Simulation summary

With r²SCAN+rVV10, we obtain for a trigonal Si3N4(10-10)/ZnSnO3(11-20) junction an ideal work of separation of 4.59 J/m², a shortest film–substrate distance of 1.63 Å and an interface dipole of 1.30 eV.

With r²SCAN+rVV10, we obtain for R-3m Sb(0001) on P-3m1 CaMg2Bi2(0001) (remark: this method failed a lab check: work of separation) an ideal work of separation of 0.434 J/m².

Calculations on a Cr3C(011)/Cu2SnS3(010) junction with r²SCAN+rVV10 (remark: this method failed a lab check: work of separation) yield an ideal work of separation of 3.08 J/m².

With r²SCAN+rVV10, we obtain for a Pt5Se4(001)/Cu(111) junction, lattice match 2 an ideal work of separation of 1.99 J/m², a shortest film–substrate distance of 2.37 Å and a contact potential difference Φ(Pt5Se4) − Φ(Cu) of 0.488 eV.

With r²SCAN+rVV10, we obtain for a Bi2O3(010)/cubic ZnS(110) junction an ideal work of separation of 0.600 J/m², a shortest film–substrate distance of 1.96 Å and an interface dipole of -1.25 eV.

Calculations on a cubic TaN(100)/NaHoS2(10-11) junction with r²SCAN+rVV10 (remark: this method failed a lab check: work of separation) yield an ideal work of separation of 0.922 J/m².

Calculations on Fm-3m Li2Te(110) on P42/mnm SnO2(100) with r²SCAN+rVV10 yield an ideal work of separation of 1.28 J/m², a shortest film–substrate distance of 1.83 Å and an interface dipole of -1.59 eV.

With r²SCAN+rVV10, we obtain for Re(0001)/Mo2C(110) (ζ-Fe2N structure) an ideal work of separation of 4.63 J/m², a Wad (capped at 2γ_metal) of 4.63 J/m², a contact angle of 63.6 degrees and an interface distance d_int of 1.84 Å.

With r²SCAN+rVV10, we obtain for Fm-3m Pd(100) on I4mm BaSrTi2O6(100) [perovskite (110)], fit 3 (remark: this method failed a lab check: work of separation) an ideal work of separation of 1.23 J/m².

Calculations on a NaH(100)/BaMg2Bi2(10-11) junction with r²SCAN+rVV10 yield an ideal work of separation of 0.367 J/m², a shortest film–substrate distance of 1.97 Å and an interface dipole of -1.25 eV.

With r²SCAN+rVV10, we obtain for a TiGa3(112)/YAlO3(001) junction (remark: this method failed a lab check: work of separation) an ideal work of separation of 1.37 J/m².

With r²SCAN+rVV10, we obtain for Pm-3m NiAl(110) on C2/m TaSb2(10-1) an ideal work of separation of 1.42 J/m², a shortest film–substrate distance of 2.46 Å and a contact potential difference Φ(NiAl) − Φ(TaSb2) of -0.00904 eV.

With r²SCAN+rVV10, we obtain for P6/mmm NdGa2(10-11) on P63/mmc LiO(10-10) (remark: this method failed a lab check: work of separation) an ideal work of separation of 3.07 J/m².

Calculations on a Ta3Al2C(100)/HfN(100) junction with r²SCAN+rVV10 yield an ideal work of separation of 3.70 J/m², a shortest film–substrate distance of 2.12 Å and a contact potential difference Φ(Ta3Al2C) − Φ(HfN) of 1.89 eV.

Calculations on Pnma Fe3C(110) on I41/amd WB(112) with r²SCAN+rVV10 yield an ideal work of separation of 4.82 J/m², a shortest film–substrate distance of 2.03 Å and a contact potential difference Φ(Fe3C) − Φ(WB) of -0.324 eV.

Calculations on a t-ZrO2(001)/Ge(100) junction with r²SCAN+rVV10 yield an ideal work of separation of 0.809 J/m², a shortest film–substrate distance of 1.93 Å and an interface dipole of -0.104 eV.